{"formula": "Zn2SnSSe2", "sg": "#44", "xc": "HSE06", "theoretical energy band gap [eV]": 0.00}